Q: What does PBEsol ΔSCF on HSE06 geometries give for a Hf atom (bonded to 6 O at 1.90 to 2.64 Å; 2.5 Å from the defect's centre; 0.8 Å into the monoclinic HfO2 from the interface) at an O vacancy (charge +1; spin moment 1 μB; 2.6 Å into the monoclinic HfO2 from the interface) in a stack of monoclinic HfO2(001) slab supported on non-crystalline SiO2 (remark: atoms' shifts narrowly missed their lab check; one small model of the interface; the mean of any spin-split line; includes a move of the unpaired electrons, which photoemission may not show; the frozen core made Hf's shifts 21% too large in test molecules)?
A: The change in the same atom's Hf 4f binding energy on introducing the defect is 0.07 eV.

Task: estimate the HSE06 ΔSCF result for a Hf atom (bonded to 1 H at 1.90 Å and 7 O at 2.00 to 2.73 Å; bonded to the added H; 1.1 Å into the amorphous HfO2 from the interface) at interstitial H (charge -1; 0.1 Å into the amorphous HfO2 from the interface) in a stack of all-amorphous HfO2-on-Al2O3 stack (remark: atoms' shifts narrowly missed their lab check; one small model of the interface; includes a wider rearrangement of the stack; the frozen core made Hf's shifts 21% too large in test molecules).
Answer: Hf 4f core-level shift with respect to the mean binding energy in the interior of a-HfO2 without the defect -0.20 eV